First-principles data

[a learned potential, harmonic, on a structure that the potential relaxed and DFT didn't] La₂BeO₄ (P2₁/c, monoclinic): lowest optical phonon at Γ (negative if imaginary) by a learned potential = 70 cm⁻¹, highest phonon at Γ without the LO shift by a learned potential = 844 cm⁻¹, lowest phonon among the waves that double the cell (negative if imaginary) by a learned potential = 34 cm⁻¹, most imaginary phonon (negative, or 0 if there is none) by a learned potential = 0 cm⁻¹, top of the phonon spectrum by a learned potential = 875 cm⁻¹, mean phonon frequency by a learned potential = 363 cm⁻¹
[PET-MAD, harmonic (on a structure that the potential relaxed and DFT didn't)] PbMgSe₂ (Pmn2₁, orthorhombic): lowest optical phonon at Γ (negative if imaginary) by a learned potential = 43 cm⁻¹, highest phonon at Γ without the LO shift by a learned potential = 223 cm⁻¹, lowest phonon among the waves that double the cell (negative if imaginary) by a learned potential = 32 cm⁻¹, most imaginary phonon (negative, or 0 if there is none) by a learned potential = 0 cm⁻¹, top of the phonon spectrum by a learned potential = 286 cm⁻¹, mean phonon frequency by a learned potential = 121 cm⁻¹
[a learned potential, harmonic, on a structure that the potential relaxed and DFT didn't] NbRu (P4/mmm, tetragonal): lowest optical phonon at Γ (negative if imaginary) by a learned potential = 157 cm⁻¹, highest phonon at Γ without the LO shift by a learned potential = 169 cm⁻¹, lowest phonon among the waves that double the cell (negative if imaginary) by a learned potential = -141 cm⁻¹, most imaginary phonon (negative, or 0 if there is none) by a learned potential = -161 cm⁻¹, top of the phonon spectrum by a learned potential = 249 cm⁻¹
[PET-OMat, harmonic (on a structure that the potential relaxed and DFT didn't)] tantalum monohydride (TaH) (P4/nmm, tetragonal), element: H: lowest optical phonon at Γ (negative if imaginary) by a learned potential = 141 cm⁻¹, highest phonon at Γ without the LO shift by a learned potential = 1255 cm⁻¹, lowest phonon among the waves that double the cell (negative if imaginary) by a learned potential = 78 cm⁻¹, most imaginary phonon (negative, or 0 if there is none) by a learned potential = 0 cm⁻¹, top of the phonon spectrum by a learned potential = 1280 cm⁻¹, mean phonon frequency by a learned potential = 658 cm⁻¹